Computed values

At the PET-OMAD-S (machine-learned potential) level, a neutral Ta-on-Ru antisite (next to 2 Ta and 6 Ti) in Ti5TaRu6 [Immm] (24-atom cell, from the pure elements) shows an E_f of 1.74 eV.
At the r2SCAN meta-GGA level, rhombohedral CsICl6 [No. 166] shows a theoretical width of the largest electronic gap close to E_F of 2.412 eV and a theoretical energy separation between the highest filled and lowest empty states of 2.412 eV.
At the EAM (force field) level, the (100) surface of AuCu5 [Cmmm] (9.2 Å film) shows a γ_surf of 1.42 J/m^2.
At the DFT-LDA level, a (10-10)-oriented hexagonal Co-In-Bi compound CoIn6Bi2 surface [No. 189] (20.7 Å film) (remark: doubtful) shows a density of states N(E) averaged over approximately E_F ± 0.2 eV of 0.539 states/eV per atom.
At the DFT (PBEsol) level, hydrogen on the oxygen site (site 4 of 5) in monoclinic La2SiO5 [No. 14] (1 in 40) shows a total magnetization of the cell of 1 μB and a maximum local spin moment of 0.073 μB.
According to r2SCAN meta-GGA, monoclinic Hf3Ni4Ge2Si2 [No. 12] has a density of states N(E) averaged over approximately E_F ± 0.4 eV of 0.338 states/eV per atom.
According to HSE06 hybrid DFT, cadmium on the zinc site (8-fold site) in tetragonal palladium zinc tin germanide (Pd4Zn2SnGe) [No. 123] (1 in 8) has a substitution energy of 0.51 eV.
According to SevenNet-0 (machine-learned potential), tetragonal Fe4Pt2Pd2GaSi2Ge [No. 107] has a bulk modulus B_0 of 195 GPa.